{"compound": "tetragonal CoPt", "space_group": "P4/nmm, tetragonal", "method": "r2SCAN meta-GGA", "D(E) averaged from about 0.2 eV below to about 0.2 eV above EF [states/eV per atom]": 0.818, "average Fermi velocity [10⁵ m/s]": 4.432, "spin polarization near EF [%]": -62.43, "elastic tensor component C11 [GPa]": 402.6, "elastic tensor component C12 [GPa]": 90.17, "elastic tensor component C13 [GPa]": 251.6}